First-principles data

When the etch step (*Si)3Si(CH3) + H2O(g) → (*Si)3Si(OH) + CH4(g) (H2O replacing CH3) on Si(111), with one CH3 on each top Si atom (in-plane supercell area: 1.15 nm2) is calculated with transition-state theory on rev-vdW-DF2//r2SCAN+rVV10 (remark: r2SCAN+rVV10 missed its lab check on barriers), the log10 of the rate of crossing the barrier in s⁻¹ (from the gas at 1 Torr, per free site, 25 °C) is -39.6, the log10 of the rate of crossing the barrier in s⁻¹ (from the gas at 1 Torr, per free site, 250 °C) is -21.7 and the log10 of the rate of crossing the barrier in s⁻¹ (from the gas at 1 Torr, per free site, 600 °C) is -12.1.